When the short-circuited TaN(111)/wz-Al0.75Sc0.25N(0001)/TaN(111) heterostructure with each electrode terminated by its Ta plane (8 cation planes thick, ordered alloy with zigzag chains of the rarer cation, rock-salt TaN strained to fit the film, abrupt single-domain model) is calculated with r2SCAN+rVV10 (remark: this method missed its lab check; an electrode reconstructed; includes any change in the interface's bonding), the electron barrier change ΔΦn upon polarization switching (away from the electrode minus toward it) is -0.25 eV, the change in electron Schottky barrier height on polarization reversal, scaled to a thick film (P away from minus toward the electrode) is -0.24 eV and the λ_eff is -0.009 Å.

We ran DD-r2SCAN on the N(O) defect in β-Ga2O3 [C2/m, #12] (in its lowest form at each charge) (remark: not checked against measurements) and found that its Ω_rel at q = 0 is 2.2 Å^3.

We ran harmonic transition-state theory on optB88-vdW//rev-vdW-DF2 on the surface reaction BCl2_ads → BCl_ads + Cl_ads on single-crystal Mo(110) (remark: the same calculation in rev-vdW-DF2 missed its lab check on barriers) and found that its log10 k_fwd (s⁻¹) at 200 °C is 12.4, its log10 k_fwd (s⁻¹) at 300 °C is 12.4, its log10 k_fwd (s⁻¹) at 400 °C is 12.5 and its log10 kb (s⁻¹ per site, unit coverages) at 300 °C is 1.8.

When the gas-phase dissociative ionization e⁻ + GeMeBr2 → GeMeBr + Br⁺ + 2 e⁻ is calculated with ωB97M-V//ωB97X-D3(BJ) (remark: not checked against measurements), the thermochemical reaction threshold ΔE(0 K) is 13.65 eV.

We ran r²SCAN on Mg at an Ti site in a-Ti42Si8N50 (mean over sites) (remark: not checked against measurements; a learned potential made the glass; some hops don't start from their lowest state; some hops differ from the host atom's; only 2 sites gave a value; sites were chosen for an easy hop of the host's atom) and found that its binding energy of the solute–V_Ti pair at neighbouring sites (positive = bound) is 0.05 eV.

We ran ωB97X-D3(BJ) on gaseous Ti(NH2)2(NMe2) (name: diamido(dimethylamido)titanium) and found that its net Hirshfeld charge on the Ti atom is 0.49 e, its Hirshfeld charge on each NH2 ligand is -0.19 e, its Hirshfeld charge of the dimethylamido group is -0.11 e, its unpaired spin population on titanium from Hirshfeld analysis is 0.99, its Hirshfeld spin population ρs of each NH₂ ligand is 0.00 and its NMe2 Hirshfeld spin population is 0.00.

We ran r²SCAN on an O atom (neighbours Ga at 1.91 Å (which has 5 O), Ga at 1.92 Å (5 O), In at 2.13 Å (5 O); H at 2.28 Å; 2.28 Å from the defect) at interstitial H (charge -1; as H on metal; nearest metals In at 1.7 Å, Ga at 2.3 Å, In at 3.0 Å, Ga at 3.2 Å and Ga at 3.2 Å) in In-Ga-O in the amorphous phase (In:Ga at. ratio 3:1) (remark: not checked against measurements; a learned potential made the glass; the structure isn't a minimum in HSE06; usually not the lowest form at this charge; includes a lasting rearrangement of the glass; without the cell's charged background, about 0.2 eV higher per unit of positive charge; with the core hole its sign may differ) and found that its initial-state oxygen 1s core-electron binding energy minus its mean value in the film without defects is 0.27 eV and its initial-state O 1s core-level shift (CLS) from the same atom's binding energy in the pristine structure is 0.45 eV.

When gaseous RuCl2(CO) (name: carbonyldichlororuthenium) is calculated with ωB97M-V//ωB97X-D3(BJ), the anion energy change on optimisation from the neutral molecule's geometry is -0.14 eV.

We ran r²SCAN on an In atom (neighbours O at 2.03, 2.05, 2.08, 2.34 and 2.42 Å; nearest metal Ga at 3.02 Å; 4.96 Å from the defect) at an O vacancy (charge +1; the missing O was bonded to 1 Ga and 2 Zn; nearest metals Ga at 1.8 Å, Zn at 2.0 Å, Zn at 2.3 Å, Ga at 3.2 Å and Ga at 3.5 Å) in amorphous 1:4:1 indium-gallium-zinc oxide (remark: not checked against measurements; a learned potential made the glass; this method's Ga and In couplings were 30 to 70% too small in two measured radicals; the isotropic part lacks core polarization; this form is never the stable one in HSE06) and found that its A_iso(¹¹⁵In) is 171 MHz, its ¹¹⁵In HFCC (smallest-magnitude principal component) is 168 MHz, its ¹¹⁵In hyperfine coupling tensor principal component (intermediate in magnitude) is 168 MHz and its ¹¹⁵In A-tensor principal value (largest by absolute value) is 177 MHz.

We ran B2GP-PLYP-D3(BJ)//ωB97X-D3(BJ) on the ionizing collision of an electron with a free ReCl5 molecule producing ReCl4 + Cl⁺ + 2e (remark: not checked against measurements) and found that its thermochemical reaction threshold ΔE(0 K) is 15.68 eV.

When the C(Hf) defect in ordered Hf0.5Zr0.5O2 [P21, #4] (an ordered alloy, with the pure elements as reservoirs) is calculated with HSE (remark: a hybrid suits this metal reservoir poorly; not checked against measurements), the defect formation energy at mid-gap is 8.92 eV, the thermodynamically stable charge state at EF = E_VBM + Eg/2 is 0.00 e, the formation energy at the VBM for charge state +4 is 5.57 eV, the formation energy at the VBM for charge state +3 is 6.25 eV, the formation energy at the VBM for charge state +2 is 7.00 eV and the formation energy at the VBM for charge state 0 is 8.92 eV.

We ran r2SCAN+rVV10 on one Hf atom on free-standing pristine monolayer GaSe (at its deepest site) (remark: a lower state that displaces an atom of the sheet isn't counted) and found that its d⊥ from the sheet mid-plane is 0.00 Å, its Hf Bader charge is 1.28 e, its Hirshfeld magnetic moment of Hf is 0.00 Bohr magnetons, its net spin moment is 0 Bohr magnetons, its minimum Hf–Ga separation is 2.66 Å and its minimum Hf–Se separation is 3.07 Å.

We ran r2SCAN+rVV10 on the reaction Si2H6(g) → Si2H5* + H* (dissociative adsorption; Si2H5 goes to the C atom and H to the Si atom) at the two atoms of one dimer (bare Si and bare C) on clean Si(001) 2×1 (2.36 nm² cell) (remark: not checked against measurements) and found that its ΔE_ads before reaction (negative if bound) is -0.45 eV and its energy change on going from the separated reactants to the product is -2.43 eV.

We ran optB86b-vdW on a parallel bilayer of SnS2 on H-MoTe2 in AbA CaB stacking (sites lettered from the bottom, anions in capitals, strained to a common lattice) (remark: not checked against measurements; rough, as the gap is nearly or fully closed) and found that its VBM energy with the top-side vacuum level set to zero is -5.334 eV and its CB edge position vs. top vacuum level is -5.326 eV.

We ran r2SCAN+rVV10 on the band of the symmetric Si-H stretch of SiH3 bonded to Ge (one mode per cell) at the reacting site after the step SiH4(g) → SiH3* + H* (at neighbouring atoms of two dimers in one row (bare Si and bare Ge)) on clean 2×1-reconstructed Si(001) surface (2.4 nm² cell) (remark: not checked against measurements; this method's intensities are noisy on Si and Ge, and weak ones by twofold or more; the product may have lower forms) and found that its IR intensity per cell with the field normal to the surface is 21 km/mol.

When the reaction [C4H9S]* + Ru(C6H6)(chd) → [C4H9S]Ru(C6H6)* + chd (Ru(C6H6)(chd) = (benzene)(1,3-cyclohexadiene)ruthenium) at a full inhibitor layer of butanethiol (bound by BuSH → C4H9S* + ½ H2; 5.6 per nm²), less one molecule per cell, on clean TiN(100) (1.78 nm² cell, gas at 10 Pa) is calculated with transition-state theory on optB88-vdW//r2SCAN+rVV10 (remark: not checked against measurements; a higher saddle may lie on the way; from a constrained structure, not a true saddle; the reference layer relaxed to a lower form; with estimated vibrations), the Arrhenius activation energy of the surface reaction starting from the adsorbed state at 250 °C is 4.17 eV, the log10 of the forward rate constant from the adsorbed state (s⁻¹) at 250 °C is -27.1 and the decadic logarithm of the reaction probability per incident molecule at 250 °C is -38.3.

When dissociation of adsorbed SiCl3F into SiCl2F* and Cl* on Si-terminated C54 TiSi2(111) is calculated with harmonic transition-state theory on optB88-vdW//rev-vdW-DF2 (remark: the same calculation in rev-vdW-DF2 missed its lab check on barriers), the log10 k_fwd (s⁻¹) at 200 °C is 4.4, the log10 k_fwd (s⁻¹) at 300 °C is 5.8, the log10 k_fwd (s⁻¹) at 400 °C is 6.8, the log10 kb (s⁻¹ per site, unit coverages) at 300 °C is 1.0 and the log10 of the reactive sticking probability at 300 °C is -6.5.

We ran HSE on Ir on Si's site in α-quartz SiO2 [P3221] (net spin 0 μB at charge +1 and 1 μB at charge 0, in a metastable form at charge 0) (remark: such values missed their lab check) and found that its Franck–Condon shift dFC in charge state +1, from the geometry of charge state 0 is 1.25 eV, its Huang–Rhys factor S for relaxation in charge state +1 from the geometry of charge state 0 is 46, its 1D effective phonon energy ħΩ, charge +1, +1/0 CCD is 21 meV, its Franck–Condon shift dFC in charge state 0, from the geometry of charge state +1 is 1.50 eV, its Huang–Rhys factor S for relaxation in charge state 0 from the geometry of charge state +1 is 46 and its 1D effective phonon energy ħΩ, charge 0, +1/0 CCD is 27 meV.

When the NiSi thermal ALD recipe (dose 1: Ni(Me-amd)2, dose 2: Si3H8, substrate: Ni/Si-terminated NiSi(111)) (doses: 10 Pa for 2 s then 100 Pa for 10 s, with 5 s purges, Me-amd: N,N'-dimethylacetamidinate) is calculated with a mean-field microkinetic model on RPBE//rev-vdW-DF2 (worse than guessing on published processes) (remark: this model missed its lab check; growth from the precursor alone may be false; the precursor already loosens a ligand as it lands; the model has no sink for the precursor's carbon, so any that stays limits growth; saturation is unsure, as dense layers rebuild the surface; no growth of NiSi, with solid Si3N4 favoured; that may be false, as this functional puts deposition too far uphill; not yet steady), the net growth per cycle (GPC) of Ni at 100 °C is 0.00 atoms/nm² and the net growth per cycle (GPC) of Si at 100 °C is 0.00 atoms/nm².

When one Ne atom in organosilicate glass (SiCOH) with two methyl groups to three Si (modelled as Si27C18O45H54) (at one cell's bottleneck, centred 2.07 Å from the nearest atom of the undisturbed glass, closest contact Ne to H 2.48 Å) is calculated with r2SCAN on r2SCAN+rVV10 geometries (remark: not checked against measurements; the glass is a bond-switching model), the permeation barrier (highest point on the lowest-barrier path through the glass, relative to the free gas) is 0.04 eV and the diffusion energy barrier ΔE_diff (top of the easiest pathway through the glass, with the lowest-energy site as zero) is 0.07 eV.

We ran r²SCAN on a Ga atom (bonded to 4 O; 3.79 Å from the defect) at interstitial H (charge +1; as a hydroxyl; nearest metals Ga at 2.4 Å, Ga at 2.4 Å, In at 2.9 Å, In at 3.1 Å and Ga at 3.1 Å) in amorphous 2:2:1 indium-gallium-zinc oxide (remark: such values missed their lab check; a learned potential made the glass) and found that its C_Q(⁷¹Ga) is 11.8 MHz and its asymmetry parameter η of the electric field gradient tensor is 0.81.

We ran ωB97M-V//ωB97X-D3(BJ) on gaseous MoCl4(NH2)⁻ (anion of: amidotetrachloromolybdenum) and found that its 2S+1 (ground state) is 3.

When the gas-phase reaction TiCp(OMe)3 → TiCp(OMe)2 + OMe is calculated with a collision-limit estimate on r2SCAN-D4//PBE0-D3(BJ) (remark: not checked against measurements), the upper-limit estimate of log10(k∞ / s⁻¹) at T = 200 °C is -19.8, the upper-limit estimate of log10(k∞ / s⁻¹) at T = 300 °C is -13.1 and the upper-limit estimate of log10(k∞ / s⁻¹) at T = 400 °C is -8.3.

When the gas-phase reaction V(OMe)4 → V(OMe)3 + OMe is calculated with ωB97M-V//PBE0-D3(BJ) (remark: not checked against measurements; unsure, as CCSD(T) disagrees), the ΔH_diss(298 K) of the bond is 327.5 kJ/mol, the ΔG_rxn at 298 K and 1 bar is 271 kJ/mol, the ΔG_rxn at 500 K and 1 bar is 232 kJ/mol and the ΔG_rxn at 700 K and 1 bar is 193 kJ/mol.